HSE gives In3AlP2As2 (Amm2) (+1.5% uniaxial deformation along [001]) a computed band gap of 1.2 eV. vdW-DF2 predicts that MgGe2 (R-3m) has a computed band gap of 0.0 eV. r²SCAN predicts that Sn3PbS8 (P422) has a computed band gap of 0.0 eV. GGA-PBEsol predicts that Ca2HgO2Cl2 (C2/m) has a computed band gap of 3.4 eV. HSE gives PdAu2Zn (P4mm) a computed band gap of 0.0 eV. HSE gives LaAgZnIn (F-43m) a computed band gap of 0.0 eV. HSE predicts that CuTi2Sb2P (Cm) has a computed band gap of 0.0 eV. r²SCAN predicts that LaMn2Ga2C (P4/mmm) has a computed band gap of 0.0 eV. HSE predicts that Cs2AgTlCl2F4 (I4/mmm) has a computed band gap of 2.1 eV. HSEsol gives Pb3GeS3Se (Pmmm) (remark: doubtful: the gap is so narrow that the bands may be crossed or inverted) a computed band gap of 0.1 eV. evGW@r²SCAN gives In3GaP2Sb2 (C2) a computed band gap of 0.9 eV. HSE predicts that cadmium hafnate (R3c) has a computed band gap of 4.1 eV.